HSE06 run on CsCdTlCl₆ (space group P312, #149), (112̄0)-oriented surface, 6.8 Å film finished: average nearest-neighbor distance = 2.568 Å, separation of the film's two opposite outermost atomic planes = 6.877 Å, min. internuclear distance = 2.382 Å
r2SCAN run on Y₂IrNi (space group Fm3̄m, #225), (110)-oriented surface, 9.5 Å film finished: specific surface energy = 1.3 J/m^2
r2SCAN run on Cs₂Sr₄BiSbO₁₀ (space group C2/m, #12) finished: median optical transition energy E_med = 8.937 eV, enthalpy of mixing ΔH_mix from the Immm end members CsSr₂BiO₅ and CsSr₂SbO₅ = 0.287 meV atom⁻¹
r2SCAN+D3(BJ) run on GaCl (gallium monochloride) (space group C2/m, #12), neutral Cl-on-Ga antisite defect, 32-atom cell (remark: doubtful) finished: total spin magnetic moment of the cell = 0.496 Bohr magnetons, largest on-site spin moment = 0.058 Bohr magnetons
PBEsol run on IrCuZn₆ (space group Pmm2, #25), neutral Zn vacancy (site 2 of 4), 32-atom cell finished: density of states N(E) averaged over approximately EF ± 0.4 eV = 0.305 states/eV per atom
r2SCAN run on Hf₄ZnC₂Sb (space group P6̄m2, #187), Ta-for-Hf substitution (site 1 of 2), 1 in 16 finished: cell parameter a = 3.318 Å, unit-cell edge length c = 13.94 Å, average of the 3 shortest interatomic distances from the doping site = 2.205 Å, relative change in volume per atom = -0.647 %
r2SCAN run on Ca₂Ni₂Zn (space group Immm, #71), (100)-oriented surface, 6.1 Å film finished: specific surface energy = 1.0 J/m^2
N12 run on Li3OsO4 (space group C2/m), (010) surface, 7.2 Å film (remark: not the ground state) finished: density of states N(E) averaged over approximately EF ± 0.2 eV = 0.227 states/eV per atom, degree of spin polarisation around EF = 47.52 %, largest on-site spin moment = 1.679 Bohr magnetons
r2SCAN run on LaCoNiAs₂ (space group Cmme, #67), Si-for-As substitution (4-fold site), 1 in 12 finished: cell parameter a = 5.940 Å, lattice constant b = 5.941 Å, unit-cell edge length c = 9.445 Å, average of the 4 shortest interatomic distances from the doping site = 2.333 Å, relative change in volume per atom = -0.559 %
PET-OMat-S (machine-learned potential) run on In5GaTe4Se2 (space group P3m1), Pb substituting for In (site 4 of 5), 1 in 15 finished: substitution energy = 0.0 eV
PBEsol run on Cs₂PtI₆ (cesium platinum iodide) (space group Fm3̄m, #225), neutral I vacancy, 36-atom cell (remark: doubtful: the moment doesn't fit the electron count, so bands are partly filled on this k-mesh) finished: total spin magnetic moment of the cell = 0.729 Bohr magnetons, largest on-site spin moment = 0.262 Bohr magnetons
r2SCAN run on Ga8P5As3 (space group R3m), neutral P vacancy (site 5 of 5), 48-atom cell, from the pure elements finished: ΔEf = 3.8 eV
r2SCAN+SOC run on Ti₃Pd₇ (space group C2/m, #12) finished: calculated bandgap = 0.0 eV
r2SCAN run on SrSiBi₂O₈ (space group P3̄, #147) (remark: doubtful: the cell is unstable against strain in DFT) finished: B0 = 52 GPa
HSE12s run on Ba₂CdB₂O₆, thin (100)-oriented layer, about 8 Å thick finished: calculated bandgap = 4.3 eV
optB88-vdW run on RuNi₂Al₃ (space group P3̄m1, #164), neutral Al vacancy (next to 5 Ni and 3 Ru), 36-atom cell finished: density of states N(E) averaged over approximately EF ± 0.4 eV = 0.491 states/eV per atom
r2SCAN run on IrIn₂ (space group I4/mcm, #140) finished: mean atomic volume = 20 Å^3/atom
TASK run on RbCO₂ (space group Pbam, #55), (010)-oriented surface, 11.3 Å film finished: calculated bandgap = 0.0 eV
PBEsol run on ZrNbGe₂Sb₂ (space group P4mm, #99), neutral C at an interstitial site, 24-atom cell, from the pure elements finished: ΔEf = 2.4 eV
r2SCAN+rVV10 run on MgZn3Si2O8 (space group Imm2), neutral O vacancy (next to 1 Mg, 2 Si and 1 Zn), 28-atom cell, from the pure elements finished: ΔEf = 6.2 eV
HSE06 run on SnB₂TiO₆ (space group R3̄, #148), vanadium-for-Ti substitution, 1 in 4 (remark: doubtful: it includes the strain energy of another functional's geometry) finished: substitution energy = 2.2 eV
MACE-MPA-0 (machine-learned potential) run on Ti₂VTa₃Ge₃ (space group Amm2, #38) finished: B0 = 191 GPa
PBEsol run on Sc₂InN (space group Cmcm, #63), (001)-oriented surface, 6.7 Å film finished: electron work function = 3.5 eV
HISS run on KNaPH (space group P3m1, #156), (112̄0)-oriented surface, 9.9 Å film (remark: doubtful: it includes the strain energy of another functional's geometry) finished: specific surface energy = 0.4 J/m^2